DFT results

AlH(CH₃)₂* → AlH(CH₃)* + CH₃* on Ta-precovered, Al-terminated Al₃Ta(110) (17.9 Ta/nm²), periodic surface cell of 1.4 square nanometres by rev-vdW-DF2 (remark: this method missed its lab check on clean surfaces' barriers; it may split as it lands; the barrier may be too high, as the path starts above the reactants' lowest state; further bonds break past the saddle) => transition-state energy relative to the adsorbed reactant 0.32 eV
TiF₂(a) → TiF(a) + F(a) on Al-terminated Al₃Ti(110) predosed to a coverage of 10.7 C atoms/nm², periodic surface cell of 1.4 square nanometres by RPBE//rev-vdW-DF2 (remark: the surface itself rearranges; the layer rearranges into a lower form than its reference; an adsorbed state may be short-lived; the layer has a lower arrangement that the search missed; the saddle has no imaginary mode on a rigid slab; counts from the reactant's rearranged layer; the top may be too high, as its layer is in a higher form than the reactant's; may include a further rebuilding of the surface; the saddle is mainly another motion than the bond's breaking) => transition-state energy relative to the adsorbed reactant 0.37 eV
surface reaction HI_ad → H_ad + I_ad on Mo(110) in the presence of 10.7 preadsorbed F per nm², periodic surface cell of 1.12 square nanometres by optB88-vdW//rev-vdW-DF2 (remark: the same calculation in rev-vdW-DF2 missed its lab check on clean surfaces' barriers; an adsorbed state may be short-lived; the layer has a lower arrangement that the search missed; the layer rearranges into a higher form than its reference, and a lower one may exist; the saddle is mainly another motion than the bond's breaking; the top lies below the separated reactants or products) => transition-state energy relative to the adsorbed reactant -0.01 eV
reaction Ti(CH3)(Cp)* → Ti(Cp)* + CH3* on Si/Ti-terminated C54-TiSi2(131) (axes a < b < c) by RPBE//rev-vdW-DF2 => transition-state energy relative to the adsorbed reactant 1.05 eV
reaction HI* → H* + I* on Al/Cu-terminated η2-CuAl(001) (axes b < c < a) by r²SCAN+rVV10//rev-vdW-DF2 (remark: the same calculation in rev-vdW-DF2 missed its lab check; the saddle is mainly another motion than the bond's breaking) => transition-state energy relative to the adsorbed reactant 0.06 eV, E_TS relative to the gas-phase reactant -0.32 eV
the reaction Ni(CH3N(CH3)CH2CHN(CH3)CH3)* → Ni* + CH3N(CH3)CH2CHN(CH3)CH3* on Ni(111) by optB88-vdW//rev-vdW-DF2 (remark: the same calculation in rev-vdW-DF2 missed its lab check) => transition-state energy relative to the adsorbed reactant 0.99 eV
reaction Ru(C6H6)(chd)* → Ru(chd)* + C6H6* on Ru(10-15) precovered with 5.9 NH per nm², 1.69 nm² cell, chd: 1,3-cyclohexadiene by optB88-vdW//rev-vdW-DF2 (remark: the same calculation in rev-vdW-DF2 missed its lab check on clean surfaces' barriers; the layer rearranges into a higher form than its reference, and a lower one may exist; the search may have missed a lower arrangement of the layer) => transition-state energy relative to the adsorbed reactant 0.55 eV, E_TS relative to the gas-phase reactant -1.56 eV
elementary step HCOOH* → HCO* + OH* over Rh(111) in the presence of 3.0 preadsorbed PF₃ species per nm², periodic surface cell of 1.01 square nanometres by r²SCAN+rVV10//rev-vdW-DF2 (remark: the same calculation in rev-vdW-DF2 missed its lab check on clean surfaces' barriers; the barrier may be too high, as the path starts above the reactants' lowest state; the slab's lower magnetic state isn't used) => transition-state energy relative to the adsorbed reactant 0.51 eV, E_a of the reverse step, with the products adsorbed apart as the reference 0.68 eV
HfNF₃(ads) → HfNF₂(ads) + F(ads) on HfN(100) with mixed Hf/N termination by r²SCAN+rVV10//rev-vdW-DF2 (remark: the same calculation in rev-vdW-DF2 missed its lab check) => transition-state energy relative to the adsorbed reactant 1.36 eV
RuF₅(a) → RuF₄(a) + F(a) on Al-terminated RuAl(100) predosed to a coverage of 14.9 H atoms/nm², periodic surface cell of 1.07 square nanometres by rev-vdW-DF2 (remark: this method missed its lab check on clean surfaces' barriers; the layer rearranges into a higher form than its reference, and a lower one may exist) => transition-state energy relative to the adsorbed reactant 0.69 eV
Cl loss from SiCl₄* to give SiCl₃* and Cl* on the Si-terminated (111) facet of NiSi₂ already carrying 13.0 Si adatoms per nm², periodic surface cell of 1.15 square nanometres by optB88-vdW//rev-vdW-DF2 (remark: the same calculation in rev-vdW-DF2 missed its lab check on clean surfaces' barriers; the saddle is mainly another motion than the bond's breaking) => transition-state energy relative to the adsorbed reactant 0.50 eV, E_TS relative to the gas-phase reactant -0.10 eV, TS energy shift, covered minus clean surface, gas-referenced -0.20 eV
reaction Ir(EtCp)(CO)2* → Ir(EtCp)(CO)* + CO* on Ir(111) precovered with 7.4 O per nm², periodic surface cell of 1.61 square nanometres by rev-vdW-DF2 (remark: this method missed its lab check on clean surfaces' barriers; the saddle has no imaginary mode on a rigid slab) => transition-state energy relative to the adsorbed reactant 0.51 eV, E_TS relative to the gas-phase reactant -1.51 eV
reaction AlH3(N(CH3)3)* → AlH2(N(CH3)3)* + H* on Al/Ni-terminated NiAl(110) precovered with 0.6 iPr-amd per nm², 1.64 nm² cell, iPr-amd: N,N'-diisopropylacetamidinate by optB88-vdW//rev-vdW-DF2 (remark: the same calculation in rev-vdW-DF2 missed its lab check on clean surfaces' barriers) => transition-state energy relative to the adsorbed reactant 0.10 eV, E_TS relative to the gas-phase reactant -1.73 eV
dissociation of adsorbed NiCl₂ into NiCl* and Cl* on Al-terminated Ni₂Al₃(101̄1) by optB88-vdW//rev-vdW-DF2 (remark: the same calculation in rev-vdW-DF2 missed its lab check; it probably has a faster way to split) => transition-state energy relative to the adsorbed reactant 0.10 eV, E_TS relative to the gas-phase reactant -5.45 eV
HCN* dissociation to CH* + N* over N-precovered (12.1 nm⁻²), Si-terminated tetragonal WSi₂(112), periodic surface cell of 1.24 square nanometres by r²SCAN+rVV10//rev-vdW-DF2 (remark: the same calculation in rev-vdW-DF2 missed its lab check on clean surfaces' barriers; the surface itself rearranges; the layer rearranges into a lower form than its reference; the layer has a lower arrangement that the search missed; the barrier may be too high, as the path starts above the reactants' lowest state; the saddle has no imaginary mode on a rigid slab; counts from the reactant's rearranged layer; the top may be too high, as its layer is in a higher form than the reactant's; may include a further rebuilding of the surface; a lower path, on which other bonds change too, may exist; the barrier may be too low, as DFT didn't follow the whole path) => transition-state energy relative to the adsorbed reactant 1.96 eV
reaction Hf(CH3O)(MeCp)2(CH3)* → Hf(CH3O)(MeCp)2(CH2)* + H* on Si-terminated HfSi(210) (axes b < c < a) by rev-vdW-DF2 (remark: this method missed its lab check) => transition-state energy relative to the adsorbed reactant 1.34 eV, E_TS relative to the gas-phase reactant -0.57 eV
the reaction Rh(CH2CHCH2)(CO)* → Rh(CO)* + CH2CHCH2* on Al/Rh-terminated RhAl(110) precovered with 4.9 AlCl per nm², 1.01 nm² cell by r²SCAN+rVV10//rev-vdW-DF2 (remark: the same calculation in rev-vdW-DF2 missed its lab check on clean surfaces' barriers; an adsorbed state may be short-lived) => transition-state energy relative to the adsorbed reactant 0.54 eV
CoCl₂(a) → CoCl(a) + Cl(a) on Si-terminated CoSi₂(111) predosed to a coverage of 10.8 H atoms/nm², periodic surface cell of 1.12 square nanometres by optB88-vdW//rev-vdW-DF2 (remark: the same calculation in rev-vdW-DF2 missed its lab check on clean surfaces' barriers) => transition-state energy relative to the adsorbed reactant 1.03 eV, E_a of the reverse step, with the products adsorbed apart as the reference 1.49 eV, E_TS relative to the gas-phase reactant -2.30 eV, TS energy shift, covered minus clean surface, gas-referenced 0.81 eV
reaction Ni(iPr-dad)* → Ni* + iPr-dad* on Ni/Si-terminated NiSi(010) (axes b < a < c), iPr-dad: 1,4-diisopropyl-1,4-diazabutadiene by rev-vdW-DF2 (remark: this method missed its lab check; the surface itself rearranges) => transition-state energy relative to the adsorbed reactant 0.43 eV
elementary step Ta(NH)I₃* → Ta(HI)NI₂* on the N termination of ε-TaN(101̄1) by optB88-vdW//rev-vdW-DF2 (remark: the same calculation in rev-vdW-DF2 missed its lab check; a pose with a barely broken bond is lower; the path's real top is probably higher; only an estimate, as no saddle converged) => transition-state energy relative to the adsorbed reactant 0.78 eV
SiH₃CH₃(a) → SiH₂CH₃(a) + H(a) on Si-terminated TaSi₂(101̄2) predosed to a coverage of 9.2 Cl atoms/nm², periodic surface cell of 1.53 square nanometres by RPBE//rev-vdW-DF2 (remark: the surface itself rearranges; the layer has a lower arrangement that the search missed; the layer rearranges into a higher form than its reference, and a lower one may exist; may include a further rebuilding of the surface; the layer is metastable; the reactant is unbound in this method, so this means little) => transition-state energy relative to the adsorbed reactant 1.85 eV
SiH₂Cl₂* → SiH₂Cl* + Cl* on Ru/Si-terminated RuSi(110) (CsCl-type) with 7.2 Cl per nm² already adsorbed, periodic surface cell of 0.97 square nanometres by optB88-vdW//rev-vdW-DF2 (remark: the same calculation in rev-vdW-DF2 missed its lab check on clean surfaces' barriers; the layer rearranges into a higher form than its reference, and a lower one may exist; the saddle has no imaginary mode on a rigid slab; the surface itself rearranges; the saddle is mainly another motion than the bond's breaking) => transition-state energy relative to the adsorbed reactant 0.66 eV
the reaction CH3N* → CH2N* + H* on Al-terminated D023-ZrAl3(110) by rev-vdW-DF2 (remark: this method missed its lab check) => transition-state energy relative to the adsorbed reactant 1.04 eV
reaction Al(CH3)2Cl* → Al(CH3)2* + Cl* on Al-terminated γ-TiAl(110) precovered with 17.5 Al per nm², periodic surface cell of 1.37 square nanometres by optB88-vdW//rev-vdW-DF2 (remark: the same calculation in rev-vdW-DF2 missed its lab check on clean surfaces' barriers; an adsorbed state may be short-lived) => transition-state energy relative to the adsorbed reactant 0.32 eV